First-principles data

Task: estimate the hybrid DFT (HSE06) result for PdPt7S8 [P-4].
Answer: atomic volume 17 Å³/atom

Task: estimate the r²SCAN+rVV10 result for Ga6W11Te5Se6S17 [P3].
Answer: atomic volume 21 Å³/atom